When an O atom (bonded to 3 In and 1 Ga at 1.89 to 2.28 Å) in amorphous InGaO_x (In/Ga = 3/1) (quenched structure 5, no defects) is calculated with LAK on r2SCAN geometries (remark: such values missed their lab check; a learned potential made the glass), the NQCC C_Q for ¹⁷O is 1.55 MHz.

When an O atom (neighbours Ga at 1.78 Å (which has 4 O), Ga at 1.79 Å (4 O); 3.28 Å from the defect) at an O vacancy holding one H (charge -1; as H on metal; the missing O was bonded to 2 Ga and 1 Zn; nearest metals Ga at 1.6 Å, Zn at 2.0 Å, Ga at 2.9 Å, Zn at 3.0 Å and Zn at 3.3 Å) in amorphous GaZnO_x (Ga/Zn = 1/5) is calculated with LAK on r2SCAN geometries (remark: such values missed their lab check; a learned potential made the glass; metals trap two of the electrons, and in HSE06 such forms are almost never as stable as charge +1), the NQCC C_Q for ¹⁷O is -5.06 MHz and the quadrupole asymmetry parameter η is 0.77.

We ran HSE06 on r2SCAN geometries on an O atom (bonded to 1 Ga and 2 Zn; 2.75 Å from the defect) at an O vacancy (charge +2; the missing O was bonded to 4 Zn; nearest metals Zn at 2.3 Å, Zn at 2.5 Å, Zn at 2.7 Å, Zn at 2.7 Å and Ga at 3.3 Å) in amorphous GaZnO_x (Ga/Zn = 1/1) (remark: such values missed their lab check; a learned potential made the glass) and found that its NQCC C_Q for ¹⁷O is 5.94 MHz.

When an O atom (bonded to 1 In and 3 Ga; to 1 In and 2 Ga without the defect; 2.46 Å from the defect) at interstitial H (charge -1; as H on metal; nearest metals Ga at 1.9 Å, In at 1.9 Å, Ga at 3.0 Å, Ga at 3.2 Å and Ga at 3.5 Å) in amorphous InGaO_x (In/Ga = 1/5) is calculated with HSE06 on r2SCAN geometries (remark: such values missed their lab check; a learned potential made the glass; usually not the lowest form at this charge), the NQCC C_Q for ¹⁷O is 4.66 MHz.

We ran r2SCAN on an O atom (bonded to 1 Ga and 2 Zn; to 1 Ga and 3 Zn without the defect; 2.35 Å from the defect) at an O vacancy holding two H (charge 0; as two H on metals; the missing O was bonded to 2 In and 2 Zn; nearest metals In at 2.0 Å, Zn at 2.0 Å, Zn at 2.2 Å, In at 2.7 Å and Ga at 3.3 Å) in amorphous InGaZnO4 (cooled at 3 K/ps) (remark: such values missed their lab check; a learned potential made the glass) and found that its NQCC C_Q for ¹⁷O is 5.27 MHz and its quadrupole asymmetry parameter η is 0.55.

When an O atom (bonded to 1 Ga and 2 Zn; 2.85 Å from the defect) at interstitial H (charge -1; as H on metal; nearest metals Zn at 1.7 Å, Zn at 1.7 Å, Ga at 2.5 Å, Ga at 3.1 Å and Ga at 3.3 Å) in amorphous GaZnO_x (Ga/Zn = 2/1) is calculated with r2SCAN (remark: such values missed their lab check; a learned potential made the glass; usually not the lowest form at this charge; includes a lasting rearrangement of the glass), the NQCC C_Q for ¹⁷O is 4.94 MHz and the quadrupole asymmetry parameter η is 0.19.

When an O atom (bonded to 1 Ga and 2 Zn at 1.81 to 1.92 Å) in amorphous GaZnO_x (Ga/Zn = 1/2) (quenched structure 6, no defects) is calculated with LAK on r2SCAN geometries (remark: such values missed their lab check; a learned potential made the glass), the NQCC C_Q for ¹⁷O is 5.24 MHz.

We ran LAK on r2SCAN geometries on an O atom (bonded to 3 Ga; 3.82 Å from the defect) at interstitial H (charge +1; as a hydroxyl; nearest metals Ga at 2.4 Å, Ga at 2.4 Å, Ga at 3.0 Å, Ga at 3.1 Å and In at 3.4 Å) in amorphous InGaO_x (In/Ga = 1/2) (remark: such values missed their lab check; a learned potential made the glass) and found that its NQCC C_Q for ¹⁷O is 5.71 MHz.

When an O atom (bonded to 2 In and 2 Ga; 2.75 Å from the defect) at an O vacancy (charge 0; the missing O was bonded to 1 In and 3 Ga; nearest metals Ga at 1.5 Å, Ga at 2.0 Å, Ga at 2.4 Å, In at 2.5 Å and Ga at 3.2 Å) in amorphous In-Ga-Zn-O (In:Ga:Zn = 1:4:1) is calculated with LAK on r2SCAN geometries (remark: such values missed their lab check; a learned potential made the glass; the sign means little, as η is near 1), the NQCC C_Q for ¹⁷O is 2.95 MHz.

We ran HSE06 on r2SCAN geometries on an O atom (bonded to 2 In and 1 Ga; 3.65 Å from the defect) at interstitial H (charge -1; as a hydroxyl; nearest metals Zn at 2.2 Å, In at 2.4 Å, In at 2.6 Å, In at 2.8 Å and Ga at 3.3 Å) in amorphous In-Ga-Zn-O (In:Ga:Zn = 2:3:1) (remark: such values missed their lab check; a learned potential made the glass; metals trap two of the electrons, and in HSE06 such forms are almost never as stable as charge +1) and found that its NQCC C_Q for ¹⁷O is 5.93 MHz.

When an O atom (bonded to 4 In and 1 Zn at 2.08 to 2.42 Å) in amorphous InZnO_x (In/Zn = 2/1) (quenched structure 5, no defects) is calculated with LAK on r2SCAN geometries (remark: such values missed their lab check; a learned potential made the glass), the NQCC C_Q for ¹⁷O is 2.40 MHz.

When an O atom (bonded to 1 Ga and 2 Zn; 2.77 Å from the defect) at an O vacancy holding two H (charge 0; as two H on metals; the missing O was bonded to 2 Ga and 2 Zn; nearest metals Zn at 1.9 Å, Ga at 2.0 Å, Ga at 2.1 Å, Zn at 2.4 Å and Zn at 3.4 Å) in amorphous In-Ga-Zn oxide (In:Ga:Zn = 1:3:2) is calculated with LAK on r2SCAN geometries (remark: such values missed their lab check; a learned potential made the glass), the NQCC C_Q for ¹⁷O is 3.93 MHz.

When an O atom (bonded to 3 In and 1 Ga at 1.93 to 2.34 Å) in amorphous InGaO_x (In/Ga = 2/1) (quenched structure 4, no defects) is calculated with LAK on r2SCAN geometries (remark: such values missed their lab check; a learned potential made the glass), the NQCC C_Q for ¹⁷O is -0.96 MHz.

When an O atom (bonded to 1 In and 2 Ga; 2.96 Å from the defect) at interstitial H (charge -1; as a hydroxyl; nearest metals Ga at 2.6 Å, Ga at 2.6 Å, In at 2.6 Å, Ga at 2.6 Å and In at 2.7 Å) in amorphous In-Ga-Zn-O (In:Ga:Zn = 3:2:1) is calculated with LAK on r2SCAN geometries (remark: such values missed their lab check; a learned potential made the glass; it may ionize in a larger cell; metals trap two of the electrons, and in HSE06 such forms are almost never as stable as charge +1), the NQCC C_Q for ¹⁷O is 5.28 MHz.

When an O atom (bonded to 3 Ga at 1.83 to 2.26 Å) in Ga$_{2}$O$_{3}$ in the amorphous state (quenched structure 6, no defects) is calculated with r2SCAN with semicore states (remark: such values missed their lab check; a learned potential made the glass), the NQCC C_Q for ¹⁷O is 5.35 MHz.

When an O atom (bonded to 4 In; 3.81 Å from the defect) at an O vacancy holding one H (charge -1; as H on metal; the missing O was bonded to 4 In; nearest metals In at 1.6 Å, In at 2.0 Å, In at 2.3 Å, In at 2.7 Å and In at 3.8 Å) in amorphous In-Ga-Zn-O (In:Ga:Zn = 4:1:1) is calculated with r2SCAN (remark: such values missed their lab check; a learned potential made the glass; it may ionize in a larger cell; metals trap two of the electrons, and in HSE06 such forms are almost never as stable as charge +1), the NQCC C_Q for ¹⁷O is -1.68 MHz and the quadrupole asymmetry parameter η is 0.32.